{"compound": "cadmium(II) selenide", "space_group": "P42/mnm", "system": "(001) surface, 8.6 Å thick film", "method": "r²SCAN", "conduction band minimum below the vacuum level [eV]": 4.11, "experiment": "CdSe (P63mc): electron affinity = 4.95 eV (approximate value)"}